Simulation summary

Task: estimate the r²SCAN result for orthorhombic CsCdRhF₆ (space group Imma).
Answer: Rh-site Vzz 7.03 ×10²¹ V/m² and Rh-site field-gradient asymmetry parameter 0.16

Task: estimate the r²SCAN result for tetragonal SrTiTaIr₂ (space group I4̄m2).
Answer: DOS(EF) 0.69 per eV per atom

Q: What does r2SCAN+U give for triclinic Na₂Co(SeO₄)₂·2H₂O (space group P1̄)?
A: The hole effective mass mh* at 5° from the b* axis is 17 m0 and the hole effective mass along a direction 3° from [101] is 30 m0.

Task: estimate the r2SCAN+rVV10 result for monoclinic CsAgAsSe₃ (space group C2/m).
Answer: number of electrons in occupied 4p states per As atom 2.9, number of electrons in occupied 4p states per Se atom 4.6 and normalized first moment of the occupied Se 4p projected density of states about the VBM -1.91 eV

Q: What does r²SCAN give for orthorhombic Yb₂In (space group Pnma)?
A: The worst-axis ρ0λ is 39.5 ×10⁻¹⁶ Ω m².

Task: estimate the r2SCAN+rVV10 result for monoclinic Sr₆NiIr (space group C2/m).
Answer: average Sr Bader charge 0.87 e, average Ni Bader charge -2.31 e and average Ir Bader charge -2.90 e

Q: What does r²SCAN give for orthorhombic Zr₂ZnIn₅ (space group Pbam)?
A: The mean ε2 over 800–2500 nm (interband only, no Drude term) is 23.

Q: What does r²SCAN give for trigonal Cs₂PdIrO₆ (space group P3̄m1)?
A: The cell volume per atom is 18.5 Å³ per atom.

Task: estimate the r²SCAN result for trigonal CsGdW₂O₈ (space group P3̄m1).
Answer: magnetic polarization J 0.31 T

Q: What does r²SCAN give for cubic CeSn₃ (space group Pm3̄m)?
A: The local magnetic moment on Ce is 0.94 μ_B.

Q: What does r2SCAN+U give for monoclinic Ca₂CrNbO₆ (space group P2₁/c)?
A: The electron effective mass for density of states calculations is 1.5 m0, the conduction-band effective DOS at 300 K is 4.5e+19 cm⁻³, the energy separation to the next conduction band of the same spin is 0.02 eV, the effective mass of a hole (m*h) is 3.8 m0, the hole density-of-states effective mass is 5.3 m0 and the effective valence band density of states (300 K) is 3.1e+20 cm⁻³.

Task: estimate the r²SCAN result for triclinic Cs₂RbIF₆ (space group P1̄).
Answer: Cs-site Vzz 9.54 ×10²¹ V/m², Cs-site field-gradient asymmetry parameter 0.29, absolute value of the nuclear quadrupole coupling constant of cesium 0.791 MHz, highest ν_NQR(Cs) 0.168 MHz, Rb-site Vzz -9.79 ×10²¹ V/m² and Rb-site field-gradient asymmetry parameter 0.49

Q: What does r2SCAN+U give for monoclinic CaV₃(P₂O₇)₂ (space group P2₁/c)?
A: The cell volume per atom is 11.6 Å³ per atom.

Task: estimate the r²SCAN result for orthorhombic ScRuCuAl (space group Pmmm).
Answer: DOS(EF) 0.48 per eV per atom

Q: What does r2SCAN+U give for orthorhombic Li₂AgCrF₈ (space group Cmmm)?
A: The average Li Bader charge is 0.93 e, the average Ag Bader charge is 1.27 e, the average Cr Bader charge is 2.34 e and the average F Bader charge is -0.68 e.

Q: What does r²SCAN give for monoclinic BaSrMgSi₂O₇ (space group P2₁)?
A: The dNN(Si–O) is 1.61 Å, the dNN(Mg–O) is 1.95 Å, the dNN(Sr–O) is 2.54 Å and the dNN(Ba–O) is 2.68 Å.